ZnCu2Sr2O2Se2 (I4/mmm, #139) was studied in HSE06+SOC, where its a-axis Seebeck coefficient α_a (undoped, T = 900 K) equals -556 μV/K and its intrinsic Seebeck coefficient along the c axis at 900 K equals -1101 μV/K.

Within r2SCAN+SOC, Mn3TeS8 (R-3m, #166) is found to have a magnetocrystalline anisotropy constant of -0.049 MJ/m³ and a magnetocrystalline anisotropy energy of -0.025 meV per magnetic atom.

Within r2SCAN, PtFe2Nb (P4/mmm, #123) is found to have a principal component of the electric field gradient at the platinum site of -4.04 ×10²¹ V/m² and an asymmetry parameter of the electric field gradient at Pt of 0.00.

Within r2SCAN+SOC, Al5Mn2Hf (I4/mmm, #139) is found to have a magnetocrystalline anisotropy constant of -0.42 MJ/m³ and a magnetocrystalline anisotropy energy of -0.16 meV per magnetic atom.

Gd on Ba's site in BaV8O21 (P-1) (in the growth that favours it most) was studied in r2SCAN with HSE06 band edges (remark: further charges may be stable), where its E_form (E_F at midgap) equals 1.10 eV.

PdFeYGe2 (I-4m2, #119) was studied in r2SCAN+SOC, where its μ_orb of Fe (spins ∥ c) equals 0.050 Bohr magnetons and its μ_orb of Fe (spins ∥ [1 −1 0]) equals 0.076 Bohr magnetons.

Within r2SCAN+rVV10, niobium arsenide (001) grown on lithium zinc phosphide (110) is found to have an interface dipole Δ of 0.88 eV.

Within r2SCAN, the 197Au Mössbauer spectrum of Zn5AuLa6 (Immm, #71) is found to have an Au Mössbauer ΔE_Q of 0.51 mm/s, a principal component of the electric field gradient at the gold site of 4.46 ×10²¹ V/m² and an asymmetry parameter of the electric field gradient at Au of 0.70.